Simulation summary

Formula	Space group	Case	Theory	Result
Sc4In2O	I4/mmm, #139	(001)-oriented surface, 7.5 Å thick film	vdW-DF	average DOS within approximately ±0.2 eV of the Fermi level 0.607 states/eV per atom
MgIr2In	Fm-3m, #225	-	r2SCAN-L	average DOS within approximately ±0.2 eV of the Fermi level 0.284 states/eV per atom; avg. Fermi velocity v_F 9.122 10⁵ m/s
Sc3ZnAl2	P4/mmm, #123	(110)-oriented surface, 9.3 Å thick film	GGA-PBEsol	average DOS within approximately ±0.2 eV of the Fermi level 0.711 states/eV per atom
MnRhNiGa	F-43m	-	r²SCAN	average DOS within approximately ±0.2 eV of the Fermi level 0.278 states/eV per atom; avg. Fermi velocity v_F 6.849 10⁵ m/s; DOS spin polarization near E_F 34.14 %; largest local magnetic moment (spin contribution) 3.858 Bohr magnetons
CoPdZn2	P4/mmm, #123	-	r²SCAN	average DOS within approximately ±0.2 eV of the Fermi level 0.474 states/eV per atom; avg. Fermi velocity v_F 3.856 10⁵ m/s
Mg4ZrAg5	P4/mmm, #123	(110)-oriented surface, 4.5 Å thick film	r²SCAN	average DOS within approximately ±0.2 eV of the Fermi level 0.693 states/eV per atom
IrSnS4	P2/m	-	r2SCAN+D3(BJ)	average DOS within approximately ±0.2 eV of the Fermi level 0.442 states/eV per atom
Ta2VRu5	Pbam, #55	(100)-oriented surface, 5.3 Å thick film	r2SCAN+SOC	average DOS within approximately ±0.2 eV of the Fermi level 0.804 states/eV per atom
Hf3S4SeTe	Cm, #8	-	DFT-LDA	average DOS within approximately ±0.2 eV of the Fermi level 0.095 states/eV per atom
MnPSe4	C2/m, #12	2D form, 1 layer thick	DFT-LDA	average DOS within approximately ±0.2 eV of the Fermi level 0.247 states/eV per atom; DOS spin polarization near E_F 5.60 %; largest local magnetic moment (spin contribution) 2.566 Bohr magnetons
SrRh2	P63/mmc	(10-10) surface, 4.7 Å film	GGA-PBEsol	average DOS within approximately ±0.2 eV of the Fermi level 1.239 states/eV per atom
Ta2Cr	I4/mmm, #139	(001)-oriented surface, 14.5 Å thick film	HSE	average DOS within approximately ±0.2 eV of the Fermi level 0.592 states/eV per atom
PdV2Te6	C2/m, #12	2D form, thickness of 2 layers	r2SCAN+D3(BJ)	average DOS within approximately ±0.2 eV of the Fermi level 0.482 states/eV per atom; DOS spin polarization near E_F 49.74 %; largest local magnetic moment (spin contribution) 1.841 Bohr magnetons
TiNbV	P4/nmm	(110) surface, 6.7 Å film	GGA-PBEsol	average DOS within approximately ±0.2 eV of the Fermi level 1.660 states/eV per atom
Ag3Cu	P-6m2, #187	(11-20)-oriented surface, 8.4 Å thick film	HSEsol	average DOS within approximately ±0.2 eV of the Fermi level 0.215 states/eV per atom
Y3Sc2	R-3m, #166	(11-20)-oriented surface, 5.1 Å thick film	GGA-PBEsol	average DOS within approximately ±0.2 eV of the Fermi level 2.518 states/eV per atom